First-principles data

The (001) surface of MnP-type NiSi in Pnma (14.0 Å film) was studied in vdW-DF-C09, where its density of states within about 0.2 eV of the Fermi level equals 0.405 states/eV per atom.
Within optB88-vdW, the (100) surface plane of TaW5 in P2/m (8.2 Å thick) is found to have a density of states within about 0.2 eV of the Fermi level of 0.830 states/eV per atom.
Within PBE, RuCuAl4 in P4/mmm is found to have a density of states within about 0.2 eV of the Fermi level of 0.464 states/eV per atom.
LaCu2In in Fm-3m was studied in PBEsol, where its density of states within about 0.2 eV of the Fermi level equals 0.393 states/eV per atom and its mean Fermi velocity equals 5.408 10⁵ m/s.
Within PW91, a thin film exposing the (001) face of SbSc (approximately 12 Å thick, with Y on the outermost Sc sites) is found to have a density of states within about 0.2 eV of the Fermi level of 0.195 states/eV per atom.
Within LDA, a thin film exposing the (0001) face of Bi (approximately 8 Å thick) is found to have a density of states within about 0.2 eV of the Fermi level of 0.121 states/eV per atom.
The (110) surface plane of Cd2SSe in P4/mmm (13.8 Å thick) was studied in PBEsol (remark: doubtful), where its density of states within about 0.2 eV of the Fermi level equals 0.110 states/eV per atom.
Hf2Se3Te3Zr in Cm was studied in PBE+D3(BJ), where its density of states within about 0.2 eV of the Fermi level equals 0.209 states/eV per atom.
SiNb2N3 in P-3m1 was studied in PBE, where its density of states within about 0.2 eV of the Fermi level equals 0.430 states/eV per atom.
Within PBE, the (0001) surface plane of Ag2Li in P-3m1 (13.7 Å thick) is found to have a density of states within about 0.2 eV of the Fermi level of 0.298 states/eV per atom.
The (10-10) surface plane of MoN2Ti in P-3m1 (9.8 Å thick) was studied in PBE, where its density of states within about 0.2 eV of the Fermi level equals 0.446 states/eV per atom.
C2MoSi in P3m1 was studied in r2SCAN, where its density of states within about 0.2 eV of the Fermi level equals 0.285 states/eV per atom and its mean Fermi velocity equals 3.630 10⁵ m/s.
The (110) surface plane of cubic NSc (15.8 Å thick) was studied in PBEsol (remark: doubtful), where its density of states within about 0.2 eV of the Fermi level equals 0.038 states/eV per atom.
The (110) surface plane of CaLiMg2 in P4/mmm (10.2 Å thick) was studied in PBEsol (remark: doubtful), where its density of states within about 0.2 eV of the Fermi level equals 0.819 states/eV per atom.
The (11-20) surface plane of Ni2PdPtSi2 in P3m1 (7.7 Å thick) was studied in PBEsol, where its density of states within about 0.2 eV of the Fermi level equals 0.511 states/eV per atom.
The (11-20) surface plane of N4Nb3Ta in P-6m2 (4.4 Å thick) was studied in r2SCAN, where its density of states within about 0.2 eV of the Fermi level equals 0.625 states/eV per atom.
Within PBE, the (10-11) surface plane of In2Na in P6/mmm (8.3 Å thick) is found to have a density of states within about 0.2 eV of the Fermi level of 0.508 states/eV per atom.
Within PBEsol, the (110) surface plane of MoSi6W2 in Fmmm (5.9 Å thick) is found to have a density of states within about 0.2 eV of the Fermi level of 0.546 states/eV per atom.
The (11-20) surface of NiCu3 in R-3m (7.5 Å film) was studied in PBEsol, where its density of states within about 0.2 eV of the Fermi level equals 0.624 states/eV per atom, its spin polarisation near the Fermi level equals -23.35 % and its largest spin moment on one atom equals 0.466 μB.
A thin film exposing the (100) face of O2V (approximately 9 Å thick, with S on the outermost O sites) was studied in PBE+U, where its density of states within about 0.2 eV of the Fermi level equals 0.208 states/eV per atom, its spin polarisation near the Fermi level equals 53.95 % and its largest spin moment on one atom equals 1.473 μB.
Within PBEsol, the (101) surface plane of Ca3Cl2Cu2O4 in I4/mmm (7.6 Å thick) is found to have a density of states within about 0.2 eV of the Fermi level of 0.436 states/eV per atom.
The (010) surface plane of HTaV in Cm (4.8 Å thick) was studied in WC, where its density of states within about 0.2 eV of the Fermi level equals 0.987 states/eV per atom.
Within r²SCAN+rVV10, WPI in P63mc is found to have a density of states within about 0.2 eV of the Fermi level of 0.244 states/eV per atom.
NbRu2Al in P4/mmm was studied in PBEsol, where its density of states within about 0.2 eV of the Fermi level equals 0.310 states/eV per atom.